First-principles data

At the PET-MAD-S 1.6 (machine-learned potential) level, Al4PAs3 (R3m) (under biaxial strain of +3% in the (0001) plane) shows a volume of 23 Å³ per atom.